DFT results

LDA predicts that Si2CGe (space group P-4m2) has a density of states within about 0.2 eV of the Fermi level of 0.093 states/eV per atom.